## Ge1 N8 Si2 Sn3 [Pm]
PET-OMAD-S+D3(BJ) (machine-learned potential) results
remark: without LO-TO splitting
highest optical phonon frequency at Γ: 964 cm⁻¹